Computed values

O2(ads) on RuAl(100) with Al termination | detailed balance with unit sticking on optB88-vdW//rev-vdW-DF2 (remark: the same calculation in rev-vdW-DF2 missed its lab check on binding energies) | log10 of the desorption rate constant in s⁻¹ at 200 °C: -21.8 | log10 of the desorption rate constant in s⁻¹ at 300 °C: -15.2 | log10 of the desorption rate constant in s⁻¹ at 400 °C: -10.7
P21/c ZrO2 with 12.5% of the cations replaced by Lu and 12.5% by Ta, σ = 0, single SQS configuration, Zr24Lu4Ta4O64 | r²SCAN+rVV10 | average AIM (Bader) charge of Lu: 2.21 e | average AIM (Bader) charge of Zr: 2.68 e | average AIM (Bader) charge of Ta: 3.03 e | average AIM (Bader) charge of O: -1.33 e
tetragonal (P42/nmc) HfO2 with Gd on 6.25% of the cation sites and compensating vacancies on 1.56% of the O sites, clamped to the polar phase's (001) plane at +1% biaxial strain, in its own lowest orientation, one quasi-random Hf30Gd2O63 cell | r²SCAN+rVV10 (remark: the tetragonal cell is distorted, and is tetragonal only on average) | average AIM (Bader) charge of Gd: 2.21 e | average AIM (Bader) charge of Hf: 2.72 e | average AIM (Bader) charge of O: -1.36 e
the gas-phase dissociative ionization e⁻ + LuCl2 → LuCl⁺ + Cl + 2 e⁻ | B2GP-PLYP-D3(BJ)//ωB97X-D3(BJ) (remark: not checked against measurements) | thermodynamic threshold energy at 0 K: 11.40 eV
amorphous SiO2 with 4.1 OH per nm², band of the Si-O stretch of O bonded to Hf and Si (mixed with the antisymmetric Hf-O stretch of O bonded to Hf and Si; the 3rd highest in wavenumber of 3 such; one mode per cell) at the reacting site after the step O-H* + (O)2HfCl2* → (O)3HfCl* + HCl (earlier: HfCl4 binds at O-H and loses Cl as HCl, then the grafted group loses Cl as HCl to another O-H), 1.5 nm² cell | r²SCAN+rVV10 (remark: one small patch, and a learned potential made the glass; the product may have lower forms) | average length of the bonds undergoing the stretching vibration: 1.626 Å | bond-projected interatomic force constant in Cartesian coordinates: 23.6 eV/Å² | assigned motion's contribution to the vibrational band: 70 %
tetragonal (P42/nmc) ZrO2 co-doped with Y on 12.5% and Ti on 6.25% of the cation sites, with compensating vacancies on 3.12% of the O sites, σ = 0, single SQS configuration, Zr26Y4Ti2O62 | HSE06 (remark: the same calculation in r2SCAN+rVV10 missed its lab check; the tetragonal cell is distorted, and is tetragonal only on average; the cell is held, and may deform if free) | ⟨ε^S⟩, static relative permittivity: 35.0 | lowest principal clamped static permittivity ε^S: 26.6 | intermediate principal clamped static permittivity ε^S: 37.0 | largest principal static ε_r at constant strain: 41.3
decomposition CH3CH* → CH3C* + H* over Si-terminated IrSi(011), indexed with b < a < c | optB88-vdW//rev-vdW-DF2 (remark: not checked against measurements) | reaction energy for separately adsorbed reactants and products: 0.52 eV
the reaction Al(CH3)2BrCl* + TiBr3* → Ti(CH3)Br3* + Al(CH3)BrCl* on Al-terminated γ-TiAl(110) | rev-vdW-DF2 (remark: this method missed its lab check; only an estimate, as no saddle converged; further bonds break past the saddle) | reaction barrier referenced to the separately adsorbed reactants: 0.78 eV